RaCr2Bi2 [I4/mmm], at 1 GPa by PBEsol → DOS within ~0.2 eV of E$_F$ 0.605 states/eV per atom, maximum local spin moment 3.431 μ_B
CdZnAgPd [F$\bar{4}$3m] by PET-OMat-S (machine-learned potential) → wavenumber of the lowest-lying optical phonon at the Brillouin zone centre (negative if imaginary) 94.04 1/cm
Bi$_2$Al$_2$Ca [P6$_3$/mmc] by HSE06 → elastic tensor component C$_{33}$ 72.12 GPa, elastic tensor component C$_{44}$ 25.48 GPa, VRH Poisson's ratio 0.242, longitudinal sound velocity v$_l$ (polycrystalline) 3.736 km/s, speed of sound (shear waves, polycrystal) 2.179 km/s, elastic-constant Debye temperature T$_D$ 230.6 K
C$_4$H$_5$N$_3$O$_2$ [P1], under 4 GPa by optPBE-vdW (remark: doubtful: it relaxed to a cell whose proportions differ from the given one's by over 8%) → computed minimum vertical band gap 1.712 eV
C2N4O4Te3 [C2/c], +1% uniaxial strain along [100] by r²SCAN+D3(BJ) → average volume per atom 17.6 Å³ per atom
SnAuCu$_2$ [P4/mmm] by PET-OMat-S (machine-learned potential) → B$_0$ 104 GPa
Ag$_2$GeTe$_3$ [Cmc2$_1$], -4.5% (100) biaxial strain by PBEsol → average volume per atom 29.0 Å³ per atom
NiBeMg$_5$Se$_8$ [Immm] by PET-MAD-S 1.6 (machine-learned potential) (remark: without LO-TO splitting) → maximum zone-center phonon frequency (no LO-TO splitting) 379 1/cm
LaFAt2 [R3m] by vdW-DF2 (remark: without LO-TO splitting) → maximum zone-center phonon frequency (no LO-TO splitting) 219 1/cm
Fe$_2$CuSe$_4$ [C2/m] by r²SCAN (remark: doubtful) → wavenumber of the lowest-lying optical phonon at the Brillouin zone centre (negative if imaginary) 57.72 1/cm
LaAsO$_4$ [I4$_1$/amd], -3% (001) biaxial strain by HSEsol → computed minimum vertical band gap 6.119 eV
Cd6S5Se [R3m] by r²SCAN → average volume per atom 26.1 Å³ per atom